{"formula": "Cs2KAsCl6", "sg": "Fm-3m", "xc": "r2SCAN+rVV10", "cell volume per atom [Å3/atom]": 31.6}